Computed values

clean ruthenium (0001) surface, ordered monolayer of the carboxylic acid C13H10O2 (R-COOH → RCOO* + ½ H2, R = biphenyl-4-yl), 3.17 molecules per nm², 1 per cell by optB88-vdW on rev-vdW-DF2 geometries (remark: not checked against measurements; noisy by about 0.05 eV) -> work function of the unfunctionalized surface 5.32 eV